| compound | system | functional | remark | mean segregation energy per solute atom from the most favorable site in bulk Mo, negative if bound [eV] |
|---|---|---|---|---|
| C at the asymmetric 35.4° grain boundary (1 -4 1)/(-11 -4 5) (Σ27) in bcc Mo | lowest arrangement found, 3.17 solute atoms per nm² | DFT-PBEsol | not checked against measurements; the solute changed the boundary's structure | -2.40 |